Calculated properties

Within GGA-PBEsol, ordered Ba<sub>0.5</sub>Sr<sub>0.5</sub>ZnO<sub>2</sub> (Pmn2<sub>1</sub>, #31) is found to have a transverse speed of sound in a polycrystal of 2.827 km/s and an elastic Debye temperature of 386.4 K.

Within r²SCAN, NaLiTa2S4 (P-3m1) (-1.5% biaxial strain in the (0001) plane) is found to have an energy relative to the unstrained cell of 5.717 meV/atom and a mean in-plane stress, positive in tension of -3.744 GPa.